Simulation summary

Calculations on GdTiSiO5 (Pbam) with r2SCAN+U (remark: the magnetic order is undecided) yield a magnetic moment of 0.75 μ_B/atom.
Calculations on YGaSn2 (Cmcm, #63) with r2SCAN yield a cell volume per atom of 25.1 Å^3/atom.